Computed values

| crystal | symmetry | system | method | calculated direct band gap [eV] |
|---|---|---|---|---|
| Sr<sub>2</sub>OS | R-3m, no. 166 | on the lattice of Ba2OS | HSE06 | 3.224 |
| C2H3AgClN | P21/m | at 3 GPa | HSE06+D3(BJ) | 4.268 |
| Sc<sub>3</sub>Se<sub>2</sub>SF<sub>3</sub> | R32, no. 155 | - | optPBE-vdW | 1.120 |
| Mg<sub>4</sub>ZnSe<sub>5</sub> | R3m, no. 160 | - | HSE06 | 3.016 |